Simulation summary

At the transition-state theory on ωB97M-V//r2SCAN+rVV10 level, the reaction O-[C3H9Si]* + HfCp(NMe2)3 → O-Hf(C5H5)(NMe2)2* + [C3H9Si]NMe2 (HfCp(NMe2)3 = (cyclopentadienyl)tris(dimethylamido)hafnium) at a full inhibitor layer of (dimethylamino)trimethylsilane (bound by SiMe3(NMe2) + H* → SiC3H9* + C2H7N; 2.8 per nm²) on amorphous SiO2 with 4.1 OH per nm² (1.45 nm² cell, gas at 10 Pa) (remark: not checked against measurements; an unconfirmed saddle; one patch of a glass that a learned potential made; the slab has a lower form; with estimated vibrations) shows a log10 of the net turnover frequency in s⁻¹ at 150 °C, neglecting competing reactions of -28.0, a log10 of the net turnover frequency in s⁻¹ at 250 °C, neglecting competing reactions of -23.7 and a log10 of the net turnover frequency in s⁻¹ at 350 °C, neglecting competing reactions of -20.7.